Relaxed structures from a DFT study of an N vacancy near the interface of pseudomorphic Al0.25Ga0.75N on GaN(0001)

They can include metastable forms and reference structures, such as a clean host or a free molecule. Learned potentials proposed many of the starting structures, and made any amorphous part.

A reaction's end (Al20Ga140HN159, charge +2), relaxed in r2SCAN:
320
Lattice="12.7344 0 0 0 11.0283 0 0 0 25.7721" pbc="T T T"
N -0.001 1.84 0.723
N 3.185 1.837 0.666
N 6.366 1.841 0.712
N 9.547 1.837 0.666
N 1.589 4.594 0.723
N 4.778 4.596 0.711
N 7.954 4.596 0.711
N 11.143 4.594 0.723
N -0.001 7.355 0.667
N 3.185 7.355 0.711
N 6.366 7.352 0.667
N 9.547 7.355 0.711
N 1.593 10.106 0.712
N 4.774 10.108 0.712
N 7.959 10.108 0.712
N 11.139 10.106 0.712
Ga 1.602 0.917 1.317
Ga 4.772 0.92 1.325
Ga 7.959 0.92 1.325
Ga 11.13 0.917 1.317
Ga 3.19 3.668 1.317
Ga 6.366 3.675 1.337
Ga 9.542 3.668 1.317
Ga 12.733 3.676 1.337
Ga 1.588 6.444 1.317
Ga 4.781 6.437 1.326
Ga 7.951 6.437 1.326
Ga 11.144 6.444 1.317
Ga -0.001 9.187 1.324
Ga 3.185 9.191 1.337
Ga 6.366 9.184 1.326
Ga 9.546 9.191 1.337
N 1.601 0.914 3.287
N 4.774 0.919 3.29
N 7.958 0.919 3.29
N 11.131 0.913 3.287
N 3.192 3.67 3.287
N 6.366 3.675 3.298
N 9.539 3.67 3.287
N 12.733 3.677 3.334
N 1.591 6.446 3.288
N 4.777 6.434 3.292
N 7.955 6.434 3.292
N 11.141 6.446 3.288
N 3.185 9.191 3.298
N 6.366 9.188 3.29
N 9.547 9.191 3.298
N 12.733 9.19 3.292
Ga 3.19 1.834 3.917
Ga 6.366 1.836 3.917
Ga 9.542 1.834 3.917
Ga 12.733 1.801 3.867
Ga 1.623 4.614 3.867
Ga 4.782 4.598 3.916
Ga 7.95 4.598 3.916
Ga 11.108 4.614 3.867
Ga -0.001 7.359 3.917
Ga 3.191 7.357 3.916
Ga 6.366 7.354 3.922
Ga 9.541 7.357 3.916
Ga 1.594 10.102 3.916
Ga 4.779 10.11 3.917
Ga 7.953 10.11 3.917
Ga 11.138 10.102 3.916
N -0.001 1.819 5.88
N 3.183 1.838 5.883
N 6.366 1.837 5.881
N 9.549 1.838 5.883
N 1.607 4.605 5.88
N 4.773 4.596 5.883
N 7.959 4.595 5.883
N 11.125 4.605 5.88
N -0.001 7.354 5.884
N 3.182 7.351 5.883
N 6.366 7.351 5.884
N 9.55 7.351 5.883
N 1.59 10.111 5.883
N 4.775 10.109 5.881
N 7.957 10.109 5.881
N 11.142 10.111 5.883
Ga 12.733 3.677 6.133
Ga 1.607 0.912 6.505
Ga 4.781 0.914 6.513
Ga 7.951 0.914 6.513
Ga 11.125 0.912 6.505
Ga 3.198 3.667 6.504
Ga 6.366 3.673 6.508
Ga 9.534 3.667 6.505
Ga 4.777 6.435 6.513
Ga 7.955 6.434 6.513
Ga 1.591 6.452 6.505
Ga 11.141 6.451 6.505
Ga -0.001 9.196 6.512
Ga 3.188 9.192 6.508
Ga 6.366 9.19 6.513
Ga 9.544 9.192 6.508
N 1.59 0.935 8.467
N 4.771 0.92 8.471
N 7.961 0.919 8.471
N 11.142 0.933 8.467
N 3.171 3.668 8.467
N 6.366 3.669 8.47
N 9.561 3.668 8.467
N 1.578 6.429 8.468
N 4.771 6.431 8.472
N 7.961 6.43 8.472
N 11.154 6.427 8.468
N -0.001 9.192 8.472
N 3.181 9.194 8.47
N 6.366 9.19 8.471
N 9.551 9.193 8.47
H 12.724 3.67 8.673
Ga 3.196 1.83 9.127
Ga 6.366 1.83 9.118
Ga 9.536 1.83 9.127
Ga 4.795 4.601 9.119
Ga 7.938 4.601 9.119
Ga 3.201 7.368 9.119
Ga 6.367 7.356 9.114
Ga 9.532 7.366 9.119
Ga 12.733 7.364 9.128
Ga 1.596 10.093 9.121
Ga 4.781 10.111 9.117
Ga 7.951 10.11 9.117
Ga 11.135 10.091 9.12
Ga 12.732 1.677 9.183
Ga 1.741 4.682 9.185
Ga 10.998 4.677 9.183
N -0.001 1.84 11.074
N 3.183 1.838 11.066
N 6.366 1.835 11.067
N 9.549 1.838 11.066
N 1.59 4.596 11.074
N 4.769 4.595 11.065
N 7.963 4.595 11.065
N 11.143 4.595 11.074
N 3.179 7.348 11.065
N 6.366 7.35 11.06
N 9.553 7.348 11.065
N -0.001 7.355 11.066
N 1.587 10.115 11.066
N 4.776 10.109 11.066
N 7.956 10.109 11.066
N 11.145 10.115 11.066
Ga 1.61 0.914 11.736
Ga 4.779 0.914 11.721
Ga 7.953 0.914 11.721
Ga 11.122 0.913 11.736
Ga 3.2 3.663 11.736
Ga 6.366 3.672 11.709
Ga 9.533 3.663 11.735
Ga 12.733 3.677 11.722
Ga 4.778 6.435 11.72
Ga 7.954 6.435 11.72
Ga 1.588 6.455 11.736
Ga 11.144 6.454 11.735
Ga 3.187 9.192 11.71
Ga 6.366 9.186 11.717
Ga 9.545 9.192 11.709
Ga 12.733 9.196 11.725
N -0.001 3.676 13.645
N 6.366 3.676 13.645
N 3.181 9.19 13.645
N 9.551 9.19 13.645
N 1.621 0.938 13.674
N 4.743 0.937 13.669
N 7.989 0.937 13.669
N 11.111 0.938 13.674
N 3.181 3.641 13.673
N 9.551 3.641 13.673
N 1.559 6.45 13.673
N 4.804 6.451 13.668
N 7.928 6.451 13.668
N 11.173 6.45 13.673
N 6.366 9.154 13.668
N 12.733 9.155 13.67
Ga -0.001 1.838 14.306
Al 3.185 1.837 14.29
Ga 6.366 1.838 14.299
Al 9.547 1.837 14.29
Ga 1.591 4.596 14.306
Ga 4.778 4.597 14.301
Ga 7.954 4.597 14.301
Ga 11.141 4.596 14.306
Al -0.001 7.354 14.29
Ga 3.186 7.354 14.301
Al 6.366 7.353 14.282
Ga 9.546 7.354 14.301
Ga 1.592 10.107 14.303
Ga 4.775 10.108 14.298
Ga 7.957 10.108 14.298
Ga 11.14 10.106 14.303
N 3.182 1.838 16.173
N 9.55 1.838 16.173
N -0.001 1.875 16.248
N 6.366 1.874 16.245
N 1.559 4.577 16.247
N 4.805 4.577 16.246
N 7.927 4.577 16.246
N 11.173 4.577 16.247
N -0.001 7.353 16.173
N 3.182 7.388 16.246
N 6.366 7.352 16.169
N 9.55 7.388 16.246
N 1.621 10.092 16.247
N 4.743 10.091 16.245
N 7.989 10.091 16.245
N 11.111 10.092 16.247
Ga 1.598 0.923 16.861
Ga 4.769 0.922 16.859
Ga 7.963 0.922 16.859
Ga 11.134 0.923 16.861
Ga 3.183 3.668 16.861
Al 6.366 3.676 16.854
Ga 9.549 3.668 16.861
Al 12.733 3.676 16.858
Ga 1.585 6.438 16.861
Ga 4.782 6.437 16.859
Ga 7.951 6.437 16.858
Ga 11.148 6.438 16.861
Ga -0.001 9.183 16.861
Al 3.183 9.191 16.854
Ga 6.366 9.182 16.857
Al 9.549 9.191 16.854
N 6.366 3.676 18.74
N 12.733 3.676 18.743
N 3.182 9.19 18.74
N 9.55 9.19 18.74
N 1.623 0.939 18.81
N 4.741 0.938 18.809
N 7.991 0.938 18.809
N 11.109 0.938 18.81
N 3.182 3.638 18.81
N 9.55 3.638 18.81
N 1.558 6.452 18.81
N 4.807 6.452 18.809
N 7.925 6.452 18.808
N 11.175 6.452 18.81
N -0.001 9.152 18.811
N 6.366 9.152 18.807
Ga -0.001 1.845 19.419
Al 3.183 1.838 19.416
Ga 6.366 1.845 19.416
Al 9.55 1.838 19.416
Ga 1.585 4.592 19.419
Ga 4.78 4.592 19.417
Ga 7.952 4.592 19.417
Ga 11.147 4.592 19.419
Al -0.001 7.352 19.416
Ga 3.183 7.359 19.417
Al 6.366 7.353 19.414
Ga 9.549 7.359 19.417
Ga 1.597 10.106 19.417
Ga 4.769 10.106 19.416
Ga 7.963 10.106 19.416
Ga 11.135 10.106 19.417
N 3.182 1.838 21.304
N 9.55 1.838 21.304
N -0.001 7.352 21.304
N 6.366 7.352 21.301
N -0.001 1.877 21.375
N 6.366 1.876 21.371
N 1.558 4.576 21.375
N 4.807 4.576 21.372
N 7.925 4.576 21.372
N 11.175 4.576 21.375
N 3.182 7.39 21.372
N 9.55 7.39 21.372
N 1.623 10.091 21.373
N 4.742 10.09 21.371
N 7.99 10.09 21.371
N 11.109 10.091 21.373
Ga 1.597 0.923 21.974
Ga 4.768 0.922 21.972
Ga 7.964 0.923 21.972
Ga 11.135 0.923 21.974
Ga 3.183 3.669 21.974
Al 6.366 3.676 21.973
Ga 9.549 3.669 21.974
Al 12.733 3.676 21.977
Ga 1.585 6.437 21.974
Ga 4.781 6.437 21.972
Ga 7.951 6.437 21.972
Ga 11.147 6.437 21.974
Ga -0.001 9.183 21.972
Al 3.183 9.191 21.973
Ga 6.366 9.183 21.972
Al 9.549 9.191 21.973
N 1.625 0.94 23.935
N 4.74 0.939 23.93
N 7.992 0.939 23.93
N 11.107 0.939 23.935
N 3.182 3.637 23.934
N 9.55 3.637 23.934
N 6.366 3.676 23.867
N 12.733 3.676 23.874
N 1.556 6.452 23.935
N 4.809 6.454 23.931
N 7.923 6.454 23.93
N 11.176 6.453 23.935
N -0.001 9.15 23.931
N 3.183 9.191 23.868
N 6.366 9.15 23.93
N 9.549 9.191 23.868
Ga -0.001 1.842 24.528
Al 3.184 1.837 24.534
Ga 6.366 1.842 24.524
Al 9.548 1.837 24.534
Ga 1.588 4.593 24.528
Ga 4.779 4.594 24.524
Ga 7.953 4.594 24.524
Ga 11.144 4.593 24.528
Al -0.001 7.353 24.534
Ga 3.185 7.357 24.524
Al 6.366 7.353 24.535
Ga 9.547 7.357 24.524
Ga 1.595 10.106 24.524
Ga 4.772 10.107 24.525
Ga 7.96 10.107 24.525
Ga 11.137 10.106 24.524

A reaction's end (Al20Ga140HN159, charge +2), relaxed in r2SCAN:
320
Lattice="12.7344 0 0 0 11.0283 0 0 0 25.7721" pbc="T T T"
N 3.184 1.837 0.668
N 6.367 1.839 0.708
N 9.546 1.837 0.665
N 12.731 1.84 0.719
N 1.588 4.593 0.722
N 4.776 4.593 0.713
N 7.954 4.595 0.709
N 11.142 4.593 0.719
N 3.182 7.354 0.713
N 6.366 7.352 0.664
N 9.546 7.355 0.71
N 12.732 7.352 0.668
N 1.592 10.106 0.708
N 4.773 10.107 0.708
N 7.958 10.108 0.711
N 11.137 10.107 0.709
Ga 1.598 0.917 1.314
Ga 4.774 0.918 1.32
Ga 7.96 0.919 1.324
Ga 11.129 0.918 1.317
Ga 3.186 3.668 1.319
Ga 6.367 3.673 1.332
Ga 9.542 3.667 1.318
Ga 12.731 3.675 1.333
Ga 1.586 6.44 1.319
Ga 4.782 6.437 1.319
Ga 7.95 6.436 1.324
Ga 11.141 6.44 1.315
Ga 3.184 9.192 1.331
Ga 6.366 9.183 1.324
Ga 9.546 9.19 1.335
Ga 12.731 9.188 1.319
N 1.594 0.912 3.282
N 4.777 0.916 3.283
N 7.957 0.918 3.289
N 11.131 0.916 3.286
N 3.185 3.67 3.297
N 6.368 3.672 3.292
N 9.541 3.67 3.286
N 12.731 3.675 3.321
N 1.587 6.438 3.298
N 4.778 6.434 3.283
N 7.953 6.432 3.289
N 11.135 6.44 3.283
N 3.183 9.193 3.291
N 6.365 9.186 3.288
N 9.545 9.19 3.296
N 12.73 9.192 3.284
Ga 3.188 1.822 3.901
Ga 6.366 1.835 3.915
Ga 9.542 1.834 3.915
Ga 12.731 1.81 3.874
Ga 1.604 4.602 3.875
Ga 4.786 4.6 3.9
Ga 7.951 4.596 3.914
Ga 11.116 4.607 3.875
Ga 3.194 7.359 3.9
Ga 6.366 7.354 3.919
Ga 9.538 7.355 3.913
Ga 12.722 7.361 3.901
Ga 1.591 10.101 3.911
Ga 4.778 10.107 3.915
Ga 7.952 10.109 3.916
Ga 11.136 10.105 3.912
N 3.187 1.814 5.863
N 6.364 1.837 5.88
N 9.547 1.839 5.881
N 12.732 1.813 5.87
N 1.604 4.601 5.926
N 4.79 4.6 5.864
N 7.957 4.596 5.882
N 11.12 4.605 5.872
N 6.363 7.35 5.881
N 3.194 7.36 5.864
N 9.543 7.352 5.879
N 12.715 7.365 5.864
N 1.588 10.103 5.878
N 4.776 10.104 5.879
N 7.954 10.109 5.88
N 11.136 10.111 5.88
Ga 12.696 3.654 6.272
Ga 1.603 0.903 6.499
Ga 4.785 0.904 6.513
Ga 7.951 0.914 6.512
Ga 11.124 0.91 6.502
Ga 3.252 3.634 6.454
Ga 6.371 3.671 6.512
Ga 9.53 3.669 6.502
Ga 4.777 6.433 6.511
Ga 7.951 6.434 6.512
Ga 1.59 6.51 6.455
Ga 11.131 6.451 6.499
Ga 3.189 9.194 6.512
Ga 6.365 9.186 6.513
Ga 9.54 9.192 6.507
Ga 12.725 9.201 6.511
N 3.127 3.661 8.43
Ga 1.351 4.451 8.388
N 1.551 6.387 8.431
N 1.597 0.911 8.461
N 4.763 0.912 8.471
N 7.958 0.923 8.47
N 11.15 0.941 8.465
N 6.338 3.673 8.474
N 9.56 3.674 8.465
N 4.758 6.422 8.467
N 7.951 6.431 8.471
N 11.137 6.44 8.461
N 3.17 9.159 8.473
N 6.36 9.186 8.47
N 9.548 9.199 8.469
N 12.73 9.182 8.471
Ga 3.185 1.837 9.118
Ga 6.358 1.83 9.115
Ga 9.539 1.834 9.121
Ga 4.73 4.596 9.112
Ga 7.924 4.601 9.115
Ga -0.001 7.346 9.118
Ga 3.163 7.308 9.113
Ga 6.351 7.35 9.112
Ga 9.522 7.37 9.117
Ga 1.595 10.079 9.118
Ga 4.768 10.096 9.114
Ga 7.945 10.112 9.114
Ga 11.139 10.095 9.117
Ga 0.018 1.711 9.155
Ga 11.023 4.677 9.158
H 1.802 4.722 10.295
N 0.006 1.849 11.061
N 3.187 1.842 11.064
N 6.366 1.835 11.065
N 9.551 1.84 11.061
N 4.765 4.591 11.064
N 7.964 4.597 11.061
N 11.152 4.598 11.061
N 3.172 7.345 11.064
N 6.36 7.347 11.06
N 9.553 7.349 11.064
N 0.004 7.356 11.064
N 1.588 10.116 11.066
N 4.776 10.107 11.064
N 7.954 10.109 11.065
N 11.145 10.118 11.063
N 1.622 4.614 11.286
Ga 1.613 0.916 11.732
Ga 4.782 0.91 11.718
Ga 7.954 0.916 11.718
Ga 11.126 0.917 11.725
Ga 6.37 3.674 11.703
Ga 9.536 3.667 11.725
Ga 12.715 3.667 11.736
Ga 4.773 6.432 11.721
Ga 7.953 6.436 11.717
Ga 11.146 6.457 11.732
Ga 3.188 9.192 11.705
Ga 6.365 9.184 11.715
Ga 9.545 9.194 11.707
Ga 12.731 9.2 11.722
Ga 3.246 3.639 11.79
Ga 1.59 6.507 11.793
N 6.369 3.679 13.642
N 3.183 9.191 13.644
N 9.552 9.193 13.643
N 1.624 0.941 13.673
N 4.745 0.936 13.669
N 7.992 0.939 13.667
N 11.116 0.942 13.667
N 3.196 3.634 13.714
N 9.555 3.644 13.666
N 0 3.678 13.656
N 1.56 6.467 13.716
N 4.804 6.451 13.671
N 7.929 6.452 13.666
N 11.176 6.453 13.672
N 6.367 9.155 13.666
N 12.733 9.157 13.67
Ga 0.002 1.838 14.31
Al 3.19 1.829 14.305
Ga 6.369 1.84 14.297
Al 9.55 1.84 14.284
Ga 1.596 4.598 14.318
Ga 4.789 4.6 14.317
Ga 7.958 4.598 14.298
Ga 11.141 4.599 14.309
Ga 3.194 7.362 14.319
Al 6.368 7.354 14.282
Ga 9.547 7.356 14.299
Al 12.728 7.362 14.307
Ga 1.593 10.107 14.302
Ga 4.778 10.109 14.298
Ga 7.958 10.11 14.296
Ga 11.14 10.111 14.3
N 3.184 1.834 16.185
N 9.552 1.84 16.169
N 6.368 1.875 16.245
N 7.929 4.578 16.244
N 6.368 7.353 16.169
N 9.551 7.389 16.245
N 12.73 7.356 16.186
N 1.622 10.092 16.248
N 4.745 10.092 16.245
N 7.99 10.093 16.243
N 11.111 10.095 16.246
N 0.001 1.875 16.251
N 1.561 4.578 16.257
N 4.81 4.58 16.258
N 11.174 4.579 16.25
N 3.187 7.391 16.259
Ga 1.598 0.922 16.867
Ga 4.773 0.921 16.863
Ga 7.966 0.924 16.857
Ga 11.135 0.924 16.862
Al 0 3.677 16.861
Ga 3.186 3.668 16.866
Al 6.37 3.676 16.858
Ga 9.55 3.669 16.861
Ga 1.585 6.441 16.866
Ga 4.786 6.44 16.867
Ga 7.952 6.438 16.858
Ga 11.145 6.439 16.866
Al 3.185 9.194 16.86
Ga 6.368 9.183 16.857
Al 9.55 9.192 16.853
Ga 12.733 9.188 16.866
N -0.001 3.677 18.745
N 6.368 3.676 18.743
N 3.183 9.193 18.745
N 9.551 9.191 18.739
N 1.623 0.939 18.815
N 4.744 0.938 18.812
N 7.992 0.939 18.807
N 11.109 0.939 18.811
N 3.184 3.639 18.814
N 9.551 3.639 18.81
N 1.558 6.453 18.815
N 4.809 6.453 18.815
N 7.926 6.453 18.808
N 11.174 6.453 18.814
N -0.001 9.154 18.814
N 6.367 9.153 18.808
Ga -0.001 1.846 19.421
Al 3.184 1.838 19.418
Ga 6.369 1.845 19.418
Al 9.55 1.839 19.416
Ga 1.586 4.592 19.421
Ga 4.782 4.592 19.419
Ga 7.953 4.593 19.418
Ga 11.147 4.592 19.421
Al -0.001 7.353 19.418
Ga 3.184 7.36 19.42
Al 6.368 7.354 19.416
Ga 9.549 7.36 19.418
Ga 1.597 10.107 19.422
Ga 4.771 10.106 19.419
Ga 7.965 10.107 19.415
Ga 11.135 10.107 19.419
N 3.183 1.838 21.305
N 9.55 1.839 21.303
N -0.001 7.352 21.305
N 6.367 7.353 21.303
N -0.001 1.877 21.376
N 6.367 1.876 21.372
N 1.558 4.576 21.376
N 4.807 4.576 21.374
N 7.926 4.576 21.373
N 11.175 4.577 21.375
N 3.183 7.39 21.375
N 9.55 7.391 21.373
N 1.623 10.091 21.376
N 4.742 10.09 21.373
N 7.991 10.091 21.37
N 11.108 10.091 21.373
Ga 1.597 0.924 21.975
Ga 4.769 0.923 21.973
Ga 7.965 0.922 21.972
Ga 11.135 0.923 21.974
Al -0.001 3.677 21.977
Ga 3.183 3.669 21.975
Al 6.367 3.676 21.974
Ga 9.55 3.669 21.974
Ga 1.584 6.437 21.975
Ga 4.782 6.437 21.973
Ga 7.952 6.437 21.972
Ga 11.147 6.437 21.975
Al 3.183 9.19 21.975
Ga 6.367 9.183 21.972
Al 9.549 9.191 21.973
Ga 12.732 9.183 21.973
N 1.625 0.94 23.934
N 4.739 0.939 23.931
N 7.992 0.938 23.93
N 11.107 0.939 23.933
N 3.182 3.636 23.935
N 9.549 3.636 23.933
N 6.366 3.676 23.868
N 12.733 3.676 23.873
N 1.556 6.452 23.935
N 4.809 6.453 23.932
N 7.923 6.453 23.93
N 11.175 6.453 23.934
N 12.732 9.149 23.932
N 3.183 9.19 23.868
N 6.366 9.15 23.93
N 9.548 9.19 23.867
Al 3.184 1.838 24.535
Ga 6.367 1.841 24.523
Al 9.548 1.837 24.534
Ga 12.732 1.842 24.526
Ga 1.587 4.593 24.527
Ga 4.779 4.593 24.524
Ga 7.953 4.594 24.523
Ga 11.144 4.593 24.526
Ga 3.183 7.356 24.524
Al 6.366 7.353 24.534
Ga 9.547 7.357 24.523
Al 12.733 7.352 24.535
Ga 1.594 10.106 24.521
Ga 4.772 10.107 24.523
Ga 7.96 10.107 24.524
Ga 11.136 10.106 24.523

A reaction's end (Al20Ga140HN159, charge +2), relaxed in HSE06:
320
Lattice="12.7344 0 0 0 11.0283 0 0 0 25.7721" pbc="T T T"
N -0.001 1.841 0.723
N 3.185 1.837 0.666
N 6.366 1.841 0.711
N 9.547 1.837 0.666
N 1.588 4.594 0.723
N 4.778 4.595 0.71
N 7.954 4.595 0.71
N 11.144 4.594 0.723
N -0.001 7.355 0.667
N 3.185 7.356 0.711
N 6.366 7.352 0.667
N 9.547 7.356 0.711
N 1.594 10.106 0.711
N 4.773 10.108 0.711
N 7.959 10.108 0.711
N 11.139 10.106 0.711
Ga 1.602 0.917 1.314
Ga 4.773 0.92 1.322
Ga 7.959 0.92 1.322
Ga 11.13 0.917 1.314
Ga -0.001 3.676 1.337
Ga 3.191 3.668 1.314
Ga 6.366 3.675 1.335
Ga 9.541 3.668 1.314
Ga 1.588 6.444 1.314
Ga 4.781 6.437 1.323
Ga 7.951 6.437 1.323
Ga 11.144 6.444 1.314
Ga -0.001 9.188 1.322
Ga 3.186 9.191 1.335
Ga 6.366 9.184 1.323
Ga 9.546 9.191 1.335
N 1.601 0.913 3.286
N 4.774 0.919 3.289
N 7.958 0.919 3.289
N 11.13 0.913 3.286
N 3.193 3.67 3.286
N 6.366 3.675 3.298
N 9.539 3.67 3.286
N 12.733 3.676 3.337
N 1.591 6.446 3.286
N 4.777 6.434 3.291
N 7.955 6.434 3.291
N 11.141 6.446 3.286
N -0.001 9.19 3.291
N 3.185 9.191 3.298
N 6.366 9.188 3.289
N 9.547 9.191 3.298
Ga -0.001 1.798 3.864
Ga 3.19 1.834 3.914
Ga 6.366 1.836 3.915
Ga 9.542 1.834 3.915
Ga 1.625 4.615 3.864
Ga 4.782 4.598 3.914
Ga 7.95 4.598 3.914
Ga 11.107 4.615 3.864
Ga -0.001 7.358 3.914
Ga 3.191 7.357 3.914
Ga 6.366 7.354 3.92
Ga 9.541 7.357 3.914
Ga 1.594 10.102 3.914
Ga 4.779 10.11 3.916
Ga 7.953 10.11 3.916
Ga 11.138 10.102 3.914
N -0.001 1.819 5.878
N 3.183 1.838 5.882
N 6.366 1.837 5.881
N 9.55 1.838 5.883
N 1.607 4.605 5.878
N 4.773 4.595 5.883
N 7.96 4.595 5.883
N 11.125 4.605 5.878
N -0.001 7.353 5.883
N 3.182 7.351 5.883
N 6.366 7.351 5.883
N 9.55 7.351 5.883
N 1.59 10.111 5.883
N 4.775 10.11 5.881
N 7.957 10.109 5.88
N 11.142 10.111 5.883
Ga 12.733 3.676 6.117
Ga 1.606 0.912 6.503
Ga 4.781 0.915 6.511
Ga 7.952 0.914 6.511
Ga 11.125 0.912 6.503
Ga 3.198 3.667 6.503
Ga 6.366 3.672 6.506
Ga 9.534 3.667 6.503
Ga 4.777 6.435 6.511
Ga 7.955 6.434 6.511
Ga 1.591 6.451 6.503
Ga 11.141 6.45 6.503
Ga -0.001 9.196 6.511
Ga 3.188 9.192 6.506
Ga 6.366 9.19 6.512
Ga 9.544 9.192 6.506
N 1.589 0.934 8.468
N 4.771 0.92 8.471
N 7.961 0.92 8.471
N 11.142 0.933 8.468
N 3.171 3.669 8.468
N 6.366 3.669 8.47
N 9.561 3.669 8.468
N 1.579 6.428 8.468
N 4.771 6.431 8.472
N 7.961 6.43 8.472
N 11.153 6.427 8.468
N 3.182 9.194 8.47
N 6.366 9.19 8.471
N 9.55 9.193 8.47
N 12.733 9.191 8.473
H 12.726 3.669 8.668
Ga 3.195 1.831 9.127
Ga 6.366 1.83 9.117
Ga 9.536 1.83 9.127
Ga 4.797 4.601 9.118
Ga 7.936 4.6 9.118
Ga 3.202 7.37 9.118
Ga 6.366 7.356 9.113
Ga 9.531 7.368 9.118
Ga 12.733 7.363 9.127
Ga 1.597 10.091 9.12
Ga 4.782 10.111 9.116
Ga 7.951 10.111 9.116
Ga 11.134 10.091 9.12
Ga 12.732 1.668 9.186
Ga 1.749 4.686 9.189
Ga 10.989 4.682 9.187
N 3.183 1.838 11.067
N 6.366 1.835 11.068
N 9.55 1.838 11.067
N 12.733 1.839 11.076
N 1.591 4.596 11.076
N 4.769 4.595 11.066
N 7.963 4.595 11.065
N 11.142 4.596 11.075
N 3.179 7.348 11.066
N 6.366 7.35 11.061
N 9.553 7.348 11.066
N -0.001 7.355 11.067
N 1.587 10.115 11.067
N 4.776 10.11 11.067
N 7.956 10.109 11.067
N 11.145 10.115 11.067
Ga 1.611 0.913 11.737
Ga 4.779 0.915 11.722
Ga 7.953 0.915 11.722
Ga 11.121 0.913 11.737
Ga 3.2 3.663 11.737
Ga 6.366 3.673 11.709
Ga 9.532 3.663 11.737
Ga 12.733 3.677 11.721
Ga 4.779 6.436 11.72
Ga 7.953 6.435 11.72
Ga 1.588 6.455 11.738
Ga 11.144 6.455 11.737
Ga 3.187 9.192 11.709
Ga 6.366 9.186 11.717
Ga 9.545 9.192 11.709
Ga 12.733 9.196 11.725
N 6.366 3.677 13.646
N 12.733 3.676 13.645
N 3.181 9.19 13.646
N 9.551 9.19 13.646
N 1.62 0.938 13.676
N 4.743 0.937 13.671
N 7.988 0.937 13.671
N 11.112 0.937 13.676
N 3.181 3.642 13.675
N 9.551 3.642 13.675
N 1.56 6.45 13.675
N 4.803 6.45 13.669
N 7.929 6.45 13.669
N 11.172 6.45 13.675
N 6.366 9.155 13.669
N 12.733 9.156 13.671
Ga -0.001 1.839 14.308
Al 3.185 1.837 14.291
Ga 6.366 1.84 14.3
Al 9.547 1.837 14.291
Ga 1.59 4.595 14.307
Ga 4.779 4.597 14.303
Ga 7.953 4.596 14.303
Ga 11.142 4.595 14.307
Al -0.001 7.355 14.291
Ga 3.186 7.356 14.303
Al 6.366 7.353 14.283
Ga 9.546 7.356 14.303
Ga 1.593 10.106 14.305
Ga 4.774 10.108 14.299
Ga 7.958 10.108 14.299
Ga 11.139 10.105 14.305
N 3.182 1.838 16.175
N 9.55 1.838 16.175
N -0.001 1.874 16.25
N 6.366 1.873 16.247
N 1.56 4.577 16.249
N 4.804 4.578 16.248
N 7.928 4.578 16.248
N 11.172 4.578 16.249
N -0.001 7.353 16.175
N 3.182 7.387 16.248
N 6.366 7.352 16.17
N 9.55 7.387 16.248
N 1.621 10.092 16.249
N 4.744 10.092 16.246
N 7.988 10.092 16.246
N 11.111 10.092 16.249
Ga 1.599 0.924 16.862
Ga 4.768 0.923 16.859
Ga 7.965 0.923 16.859
Ga 11.133 0.923 16.862
Ga 3.183 3.667 16.861
Al 6.366 3.676 16.855
Ga 9.549 3.667 16.861
Al 12.733 3.676 16.859
Ga 1.584 6.438 16.862
Ga 4.783 6.438 16.859
Ga 7.949 6.438 16.859
Ga 11.149 6.439 16.862
Ga -0.001 9.182 16.862
Al 3.183 9.191 16.855
Ga 6.366 9.181 16.857
Al 9.549 9.191 16.855
N 6.366 3.676 18.742
N 12.733 3.676 18.744
N 3.182 9.19 18.742
N 9.55 9.19 18.742
N 1.623 0.938 18.812
N 4.742 0.938 18.81
N 7.99 0.938 18.81
N 11.109 0.938 18.812
N 3.182 3.639 18.811
N 9.55 3.639 18.811
N 1.558 6.452 18.811
N 4.806 6.452 18.81
N 7.926 6.452 18.81
N 11.174 6.452 18.811
N 6.366 9.153 18.808
N 12.733 9.153 18.812
Ga -0.001 1.846 19.419
Al 3.183 1.838 19.416
Ga 6.366 1.846 19.416
Al 9.549 1.838 19.416
Ga 1.584 4.591 19.419
Ga 4.781 4.592 19.417
Ga 7.951 4.591 19.417
Ga 11.148 4.591 19.419
Al -0.001 7.352 19.417
Ga 3.183 7.36 19.417
Al 6.366 7.353 19.414
Ga 9.549 7.36 19.417
Ga 1.598 10.106 19.418
Ga 4.768 10.105 19.416
Ga 7.964 10.105 19.416
Ga 11.134 10.105 19.418
N 3.182 1.839 21.305
N 9.55 1.839 21.305
N -0.001 7.352 21.305
N 6.366 7.353 21.302
N -0.001 1.876 21.376
N 6.366 1.875 21.372
N 1.558 4.576 21.375
N 4.806 4.577 21.373
N 7.926 4.577 21.373
N 11.174 4.577 21.375
N 3.182 7.389 21.373
N 9.55 7.389 21.373
N 1.623 10.091 21.374
N 4.742 10.091 21.372
N 7.99 10.091 21.371
N 11.109 10.091 21.373
Ga 1.598 0.924 21.974
Ga 4.767 0.923 21.971
Ga 7.965 0.923 21.971
Ga 11.134 0.924 21.974
Ga 3.183 3.668 21.973
Al 6.366 3.676 21.973
Ga 9.549 3.668 21.973
Al 12.733 3.676 21.977
Ga 1.584 6.437 21.974
Ga 4.782 6.438 21.971
Ga 7.95 6.438 21.971
Ga 11.148 6.438 21.974
Ga -0.001 9.182 21.971
Al 3.183 9.191 21.973
Ga 6.366 9.182 21.971
Al 9.549 9.191 21.973
N 1.624 0.939 23.935
N 4.74 0.939 23.93
N 7.992 0.939 23.93
N 11.108 0.939 23.935
N 3.182 3.638 23.934
N 9.55 3.638 23.934
N 6.366 3.676 23.868
N 12.733 3.676 23.875
N 1.557 6.452 23.935
N 4.809 6.453 23.93
N 7.923 6.453 23.93
N 11.175 6.452 23.935
N -0.001 9.151 23.931
N 3.183 9.191 23.868
N 6.366 9.151 23.93
N 9.549 9.191 23.868
Ga -0.001 1.843 24.527
Al 3.184 1.837 24.533
Ga 6.366 1.843 24.523
Al 9.548 1.837 24.532
Ga 1.587 4.593 24.527
Ga 4.78 4.594 24.522
Ga 7.952 4.594 24.522
Ga 11.145 4.593 24.527
Al -0.001 7.353 24.533
Ga 3.185 7.358 24.522
Al 6.366 7.353 24.534
Ga 9.547 7.358 24.522
Ga 1.595 10.105 24.522
Ga 4.771 10.107 24.523
Ga 7.961 10.107 24.523
Ga 11.136 10.105 24.522
